Crystal, Case, Theory, Remark, Result
dicobalt hexacarbonyl tert-butylacetylene adsorbed on α-cristobalite SiO2(101) with 4.9 Si-CH3 per nm², "molecular adsorption, coverage 0.61 nm⁻²", ωB97M-V//r2SCAN+rVV10, not checked against measurements, "adsorption energy, negative when adsorption is favourable -0.64 eV"
amorphous InGaZnO4 with a low mass density of 4.75 g cm⁻³, "O atom (bonded to 1 In, 1 Ga and 1 Zn at 1.85 to 2.09 Å), pristine structure from quench run 6", LAK on r2SCAN geometries, "such values missed their lab check; a learned potential made the glass; the sign means little, as η is near 1", ¹⁷O quadrupole coupling constant (C_Q) -3.66 MHz